Calculated properties

FeRuO$_4$ (P2$_1$/c, #14)
functional: DFT (r2SCAN)
energy of formation: -1.33 eV per atom

TmIr3B2 (0001) surface (P6/mmm, no. 191), outermost layer half a plane of TmB2, subsurface 3 Ir
functional: DFT (r2SCAN)
surface energy: 2.40 J/m²

(100)-oriented Sc$_6$Ru$_5$Si surface (Cmmm, #65), outermost layer Sc$_6$Ru$_5$Si, subsurface Sc$_6$Ru$_5$Si
functional: DFT (r2SCAN)
work function: 4.00 eV

1T-platinum ditelluride, Ir as a dilute alloying solute
functional: r2SCAN+rVV10
remark: it replaces Pt; with a chemical potential of -1.28 eV for the replaced atom
heat of solution from its element: -1.25 eV